Calculated properties

With HISS, we obtain for a Si dangling bond (backed by two Si and one O) with added F near the interface of SiO2 on Si0.75Ge0.25(001) strained to Si (z = 0.8 Å into Si0.75Ge0.25, with z = 0 at interface 2) (remark: one site in one model; shallow levels aren't counted; a lower structure may be missing) a stable charge across the gap of Si0.75Ge0.25 of 0.00 e. Calculations on an O vacancy near the HfO2/SiO2/Si0.75Ge0.25(001) interface (Si0.75Ge0.25 strained to Si) (in amorphous SiO2, 0.9 Å from interface 1, where the upper (001) face of Si0.75Ge0.25 meets SiO2, with 2 bonds to Si) with hybrid DFT (HSE06) (remark: one site in one model; shallow levels aren't counted) yield a stable charge across the gap of Si0.75Ge0.25 of 0.00 e.